First-principles data

wurtzite AlN, H(i)-N(i), charge -2, atom: Al with 1 H at 1.76 Å and 4 N at 1.79 to 1.98 Å, 1.8 Å from the defect by HSE06 ΔSCF on r2SCAN geometries (remark: such values missed their lab check, which had only other elements) -> binding-energy shift of the Al 2p photoemission peak from its position in the defect-free material -1.73 eV
sapphire (Al2O3), S(O), charge 0, atom: Al with 5 O at 1.80 to 2.07 Å and 1 S at 2.10 Å, 2.1 Å from the defect by r2SCAN ΔSCF (remark: such values missed their lab check, which had only other elements) -> binding-energy shift of the Al 2p photoemission peak from its position in the defect-free material -0.51 eV, initial-state contribution to the Al 2p core-level shift relative to the perfect crystal -0.29 eV, core-hole screening component of the aluminum 2p XPS chemical shift vs. the defect-free crystal -0.22 eV